Calculated properties

| Formula | Case | Method | Remark | Transition level above valence band of Si (+1/0) [eV] |
|---|---|---|---|---|
| vacant O site with H introduced at the defect near the boundary between Si4O5N2 and (001)-oriented Si | 0.6 Å into the Si from interface 2 | HSE06 | one site in one model; a nearby site is lower; a lower state of another sort isn't counted; this method missed its lab check | 0.61 |